First-principles data

DFT (PBEsol) gives Eu2MgO3 (Immm) (-1.6% biaxial strain in the (010) plane) a maximum first-shell Eu–neighbour separation r_max of 2.501 Å and a strain perpendicular to the (010) plane of 0.938 %.